DFT results

Q: What does DFT (r2SCAN) give for the 197Au Mössbauer effect in AuTi₂ZrO (P4/mmm, no. 123)?
A: The field gradient's asymmetry (Au) is 0.00.

Task: estimate the DFT (r2SCAN) result for Ir₅RhMg₂B₂ (P4/mbm, no. 127).
Answer: field gradient's asymmetry (B) 0.27

Task: estimate the DFT (r2SCAN) result for PtRhSr₂ (Amm2, no. 38).
Answer: field gradient's asymmetry (Rh) 0.38, field gradient Vzz (Pt) -9.35 ×10²¹ V/m² and field gradient's asymmetry (Pt) 0.46

Q: What does DFT (r2SCAN) give for AuCuBa₆ (P-31c, no. 163)?
A: The field gradient's asymmetry (Ba) is 0.49 and the field gradient Vzz (Cu) is 0.64 ×10²¹ V/m².

Task: estimate the DFT (r2SCAN) result for Ir₂FeCr (Pmmm, no. 47).
Answer: field gradient's asymmetry (Fe) 0.08

Task: estimate the DFT (r2SCAN) result for AgIr₄La₆ (Cmcm, no. 63).
Answer: field gradient's asymmetry (Ag) 0.47

Task: estimate the DFT (r2SCAN) result for Ir2NbSi (Cmcm).
Answer: field gradient's asymmetry (Si) 0.09

Q: What does DFT (r2SCAN) give for PtRh₃Ni₃ (R-3, no. 148)?
A: The field gradient's asymmetry (Rh) is 0.55.

Q: What does DFT (r2SCAN) give for ScYLa (P4/nmm, no. 129)?
A: The field gradient's asymmetry (La) is 0.00, the field gradient's asymmetry (Y) is 0.00 and the field gradient's asymmetry (Sc) is 0.00.

Task: estimate the DFT (r2SCAN) result for Pt₂NiMo (Pmmm, no. 47).
Answer: field gradient's asymmetry (Mo) 0.66

Q: What does r²SCAN+rVV10 give for BaCa2Ir (Cmcm)?
A: The field gradient's asymmetry (Ba) is 0.15.

Q: What does DFT (r2SCAN) give for Pt₂PdTe₄ (C2/m, no. 12)?
A: The field gradient's asymmetry (Pd) is 0.36, the field gradient Vzz (Pt) is 4.52 ×10²¹ V/m² and the field gradient's asymmetry (Pt) is 0.43.

Task: estimate the DFT (r2SCAN) result for Pt₂NiFe₅ (Pbam, no. 55).
Answer: field gradient's asymmetry (Ni) 0.03, field gradient Vzz (Pt) -2.49 ×10²¹ V/m² and field gradient's asymmetry (Pt) 0.33

Task: estimate the DFT (r2SCAN) result for IrCoLa (C2/m, no. 12).
Answer: field gradient's asymmetry (La) 0.21

Q: What does r²SCAN+rVV10 give for SnHgTl₂Se₄ (I-42m, no. 121)?
A: The field gradient's asymmetry (Tl) is 0.03, the field gradient Vzz (Hg) is -9.86 ×10²¹ V/m², the field gradient's asymmetry (Hg) is 0.00, the quadrupole coupling size (Hg) is 92.3 MHz and the highest NQR line (Hg) is 46.2 MHz.

Q: What does DFT (r2SCAN) give for IrNi₂Fe₂ (C2/m, no. 12)?
A: The field gradient's asymmetry (Fe) is 0.24.

Task: estimate the DFT (r2SCAN) result for AuPd₂SrGe (P4/nmm, no. 129).
Answer: field gradient's asymmetry (Pd) 0.58

Task: estimate the DFT (r2SCAN) result for Pt₆Rh₂Nb (C2/m, no. 12).
Answer: field gradient's asymmetry (Rh) 0.38

Task: estimate the DFT (r2SCAN) result for AlZnPt₂Co₂Ti₂ (P-4m2, no. 115).
Answer: field gradient's asymmetry (Co) 0.02, field gradient Vzz (Pt) 1.65 ×10²¹ V/m² and field gradient's asymmetry (Pt) 0.10

Task: estimate the DFT (r2SCAN) result for Ga₅Pt₃Si (C2/c, no. 15).
Answer: field gradient's asymmetry (Si) 0.03

Q: What does DFT (r2SCAN) give for LiSi (I4₁/a, no. 88)?
A: The field gradient's asymmetry (Li) is 0.95, the quadrupole coupling size (Li) is 0.041 MHz and the highest NQR line (Li) is 0.023 MHz.

Q: What does DFT (r2SCAN) give for Ga₃Au₄PdBa₂ (P-4m2, no. 115)?
A: The field gradient's asymmetry (Ba) is 0.05.

Q: What does DFT (r2SCAN) give for NpAuPb₂O₈ (C2/m, no. 12)?
A: The field gradient's asymmetry (Pb) is 0.21, the field gradient Vzz (Au) is -6.68 ×10²¹ V/m², the field gradient's asymmetry (Au) is 0.49, the quadrupole coupling size (Au) is 88.4 MHz and the highest NQR line (Au) is 45.9 MHz.

Task: estimate the DFT (r2SCAN) result for Pt₂Co₂V (Cmcm, no. 63).
Answer: field gradient's asymmetry (V) 0.46